centrosymmetric orthorhombic Hf0.5Zr0.5O2 (Pbcn), film constrained in plane to the (001) net of the polar phase, biaxially strained by -2%, own lowest-energy orientation, alloy modeled by one Hf16Zr16O64 SQS by r2SCAN (remark: not checked against measurements) => ΔE relative to the polar Pca2_1 film 10.7 meV per formula unit